Computed values

1. Ba₃Al₄O₉ in P1̄, titanium incorporated on the aluminum sublattice, site 2i at 0.26 0.72 0.43: r²SCAN with HSE06 band edges (remark: further charges may be stable) unpaired-spin count for q = +1 0.00, unpaired-spin count for q = 0 1
2. WSb₂O₆ in P1̄, excess electron self-trapped as a small polaron: r²SCAN (remark: no self-trapped carrier was found) polaron self-trapping energy 0.00 eV
3. scheelite-type calcium tungstate, oxygen monovacancy: HSE (remark: further charges may be stable) ε(2+/+) − Ev 2.48 eV, Ec − ε(2+/+) 3.20 eV, ε(+/0) − Ev 3.62 eV, Ec − ε(+/0) 2.06 eV
4. InGa2Sb3 in Cc, Ga and In on each other's sites, charge: 0: r²SCAN+rVV10 formation energy of a pair of neighbouring anti-site defects 0.03 eV
5. SrNb₈O₁₄(010) in Pbam, terminated by a half layer of O, with O beneath: r²SCAN γ_surf 1.89 J m⁻²
6. Ge₂O₃ in R3̄: r²SCAN+rVV10 exfoliation energy per unit area 16.6 meV/Å², energy cost per atom of exfoliating a layer 34 meV per atom, depth of the monolayer valence band maximum below the vacuum level 6.29 eV, electron affinity EEA of the free-standing monolayer 1.88 eV
7. AgCdAlTe₃ in Cm, tellurium monovacancy, site 2a at 0.5 0 0.26: r²SCAN+rVV10 with HSE06 band edges ε(0/-) − Ev 0.76 eV, Ec − ε(0/-) 0.56 eV, ε(-/2-) − Ev 1.21 eV, Ec − ε(-/2-) 0.11 eV
8. cubic yttrium oxide in Ia3̄, aluminum–germanium complex (Al_Y–Ge_Y): HSE (remark: some electrons of Al_Y–Ge_Y(-3) may be the host's own; some electrons of Ge_Y(-3) may be the host's own) pairing energy (Al_Y (q = 0) + Ge_Y (q = -3) ⇌ (Al_Y-Ge_Y) (q = -3), isolated defects minus complex) 0.53 eV
9. Ag₂NiRhO₄(001) in P2/m, terminated by a half layer of Ag, with 2 O beneath: r²SCAN surface energy averaged over both terminations 1.33 J m⁻², mean direction-averaged surface stress (tensile positive) 1.7 N/m
10. Er₆MnBi₂(0001) in P6̄2m, Er₃Bi₂-terminated, with Er₃Mn beneath: r²SCAN+rVV10 vacuum work function 3.33 eV
11. wurtz-stannite Li₂CdSiS₄, silicon on the lithium site: r²SCAN with HSE06 band edges emission FWHM at 300 K for electron capture in charge state +3 0.51 eV
12. T-lanthanum cuprate(001) in I4/mmm, O-terminated, with La beneath, from the bulk band edges: r²SCAN conduction band minimum below the vacuum level 3.29 eV